DFT (r2SCAN) run on (101̄4) TiCrC₂ surface in R3̄m, #166 finished: electron work function = 4.28 eV
DFT (r2SCAN) run on (1 1 1) Hf₂Ga surface in I4/mcm, #140 finished: electron work function = 4.00 eV
DFT (r2SCAN) run on (1 1 0) MoZnAl₂ surface in I4̄m2, #119 finished: electron work function = 4.33 eV
DFT (r2SCAN) run on (2 0 1̄) Sc₂CoGe₂ surface in C2/m, #12 finished: electron work function = 3.32 eV
DFT (r2SCAN) run on (3 3 1) L21 Co₂TaAl surface finished: electron work function = 4.50 eV
DFT (r2SCAN) run on (0 0 1) La₃Ta₂N₆ surface in I4/mmm, #139 finished: electron work function = 1.76 eV
DFT (r2SCAN) run on (1 1 1) B33 HfNi surface in Cmcm, #63, nonmagnetic calculation finished: electron work function = 4.06 eV
DFT (r2SCAN) run on (3 1 0) Mn₂Ga₅ surface in P4/mbm, #127 finished: electron work function = 4.36 eV
DFT (r2SCAN) run on (2 1 1) TaTc surface in Pm3̄m, #221 finished: electron work function = 3.90 eV
DFT (r2SCAN) run on (1 1 0) NdNi₂Bi₂ surface in P4/nmm, #129, nonmagnetic calculation finished: electron work function = 3.73 eV
DFT (r2SCAN) run on (1 0 1) CrB-type scandium monosilicide surface in Cmcm, #63 finished: electron work function = 4.06 eV
DFT (r2SCAN) run on (0 0 1) CuAsSe surface in Pbcn, #60 finished: electron work function = 5.15 eV
DFT (r2SCAN) run on (2 1 0) epsilon-dititanium nitride surface in P4₂/mnm, #136 finished: electron work function = 3.92 eV
DFT (r2SCAN) run on Heusler Co2FeSn in Fm-3m, (100) surface finished: electron work function = 4.34 eV
DFT (r2SCAN) run on (1 0 3) W₂Al surface in I4/mmm, #139 finished: electron work function = 4.66 eV
DFT (r2SCAN) run on (1 0 1) LaCoAs₂ surface in P4/nmm, #129 finished: electron work function = 4.12 eV
DFT (r2SCAN) run on Cu3Ag in P4/nmm, (001) surface finished: electron work function = 4.34 eV
DFT (r2SCAN) run on (1 0 0) Ti₃MoRh surface in Cmcm, #63 finished: electron work function = 4.38 eV
DFT (r2SCAN) run on Sc3MgC4 in Immm, (110) surface finished: electron work function = 3.29 eV
DFT (r2SCAN) run on (1 0 3) Mn₂Al surface in I4/mmm, #139 finished: electron work function = 4.51 eV
DFT (r2SCAN) run on (1 0 0) MnCoAl₂ surface in I4/mmm, #139 finished: electron work function = 4.78 eV
DFT (r2SCAN) run on (2 0 1) LaNiGa surface in Pnma, #62, nonmagnetic calculation finished: electron work function = 3.25 eV
DFT (r2SCAN) run on (2 1 1) Ta₃Ga₂ surface in P4/mbm, #127 finished: electron work function = 4.48 eV
r2SCAN+rVV10 run on (011̄2) InSbS₂ surface in R3̄m, #166 finished: electron work function = 4.45 eV